First-principles data

According to GGA-PBE, La$_2$TiScO$_6$ in P4/mmm, No. 123 has a formation enthalpy of -3.26 eV per atom.
According to GGA-PBE, Ta5Ge3 in P63/mcm (remark: doubtful: it includes the strain energy of another functional's geometry) has a formation enthalpy of -0.25 eV per atom.
According to SevenNet-l3i5 (machine-learned potential), thortveitite-type indium disilicate has a formation enthalpy of -2.25 eV per atom.
According to LDA, MnBiO$_4$ in Cmcm, No. 63 has a formation enthalpy of -1.64 eV per atom.